First-principles data

## (110) Cr23C6-type Co₂₀Al₃B₆ surface, top layer Co, then 4 Co
DFT-r2SCAN results
vacuum work function: 4.77 eV

## BiSbTe₃ [P2/m, #10], tellurium on the antimony site (TeSb)
DFT-HSE06 results
remark: further charges may be stable
charge-state transition level (+/-) referenced to the VBM: 0.39 eV
charge-state transition level (+/-) under the CBM: 0.25 eV

## beta-SiC, nitrogen–boron complex (NC–BSi)
DFT-HSE06 results
magnetic moment (q = 0): 0 Bohr magnetons

## monoclinic ZrO₂, oxygen vacancy (VO), site 4e at 0.43 0.17 0.66
DD-RSH-CAM results
remark: further charges may be stable
emission FWHM at 300 K for hole capture in charge state +1: 0.67 eV

## Li₂HfF₆ [P-31m, #162], hydrogen in an interstitial position (Hᵢ)
DFT-HSE06 results
charge-state transition level (+/-) referenced to the VBM: 6.82 eV
charge-state transition level (+/-) under the CBM: 3.09 eV

## CuHg₂AlTe₄ [Pmn2₁, #31], magnesium incorporated on the aluminum sublattice (MgAl)
r2SCAN+rVV10 with HSE06 band edges results
charge-state transition level (0/-) referenced to the VBM: 0.03 eV
charge-state transition level (0/-) under the CBM: 0.98 eV

## (101) Y₃ScAl₄ surface [P4/mmm, #123], top layer Y, then Al and Sc
DFT-r2SCAN results
vacuum work function: 3.40 eV

## Ti1.167V3.833Te4 [I4/m], random alloy
DFT-r2SCAN results
remark: The cell didn't keep the structure that is given, since the atoms of one kind of site moved 0.19 Å together and it was strained by 4%, so its values are those of a distorted form
average interatomic distance between bonded Ti atoms: 2.95 Å
avg. interatomic distance for bonded Ti–V pairs: 2.87 Å
avg. interatomic distance for bonded Ti–Te pairs: 2.85 Å
average interatomic distance between bonded V atoms: 2.79 Å
avg. interatomic distance for bonded V–Te pairs: 2.84 Å

## (211) YCu₇O₁₂ surface [Im-3, #204], top layer O, then 2 Cu (out of YCu₃) and O, from the bulk band edges
DFT-r2SCAN results
valence band maximum below the vacuum level: 6.59 eV

## (100) AgBF₄ surface [Pnma, #62], top layer F, then 2 F (out of 3 F), B, F (out of 3 F), Ag and F
DFT-r2SCAN results
surface relaxation Δz of the outer F atoms (relative to the slab center, outward positive): -0.47 Å

## CaVCrO₄ [P2₁/c, #14], random-alloy phase
r2SCAN+U results
mean magnitude of ms(Cr) inside atomic spheres: 2.42 Bohr magnetons
mean magnitude of ms(V) inside atomic spheres: 1.49 Bohr magnetons

## (110) Y₃Pd₅ surface [Cmcm, #63], top layer half a plane of Pd, then Y
DFT-r2SCAN results
scalar surface stress ½ Tr f (positive if tensile): 0.9 N/m

## (001) LaZn₂Al₂ surface [I4/mmm, #139], top layer half a plane of La, then Zn
DFT-r2SCAN results
surface relaxation Δz of the outer La atoms (relative to the slab center, outward positive): -0.29 Å

## (100) Y₂Mo₃O₁₂ surface [Pba2, #32], top layer O (out of 4 O), then O, half a plane of Y₂Mo₂O₂, 3 O (out of 4 O) and O
DFT-r2SCAN results
filled surface-state level above Ev: 0.53 eV
scalar surface stress ½ Tr f (positive if tensile): 0.0 N/m

## beta-TeO₃, tellurium vacancy (VTe), in equilibrium with the phases into which the crystal would decompose
r2SCAN with HSE06 band edges results
E_f(q = +4, EF = E_VBM): 0.80 eV
E_f(q = +3, EF = E_VBM): 2.13 eV
E_f(q = +2, EF = E_VBM): 3.94 eV
E_f(q = +1, EF = E_VBM): 6.11 eV
E_f(q = -3, EF = E_VBM): 17.53 eV

## orthorhombic ZnSiN₂, nitrogen on the silicon site (NSi)
DFT-HSE06 results
charge-state transition level (+/0) referenced to the VBM: 2.29 eV
charge-state transition level (+/0) under the CBM: 2.55 eV
charge-state transition level (0/-) referenced to the VBM: 3.13 eV
charge-state transition level (0/-) under the CBM: 1.70 eV
charge-state transition level (-/2-) referenced to the VBM: 4.08 eV
charge-state transition level (-/2-) under the CBM: 0.76 eV